According to r²SCAN+rVV10, Sr4IrO6 (R-3c) has a theoretical band gap of 0.12 eV.

At the DFT (r2SCAN) level, Zn2Ga2S5 (P21) shows a theoretical band gap of 2.87 eV.

At the revTPSS level, TiCrIn5 (Cmmm) shows a theoretical band gap of 0.00 eV.

At the hybrid DFT (HSE06) level, MgAs2N4 (R-3) shows a theoretical band gap of 3.94 eV.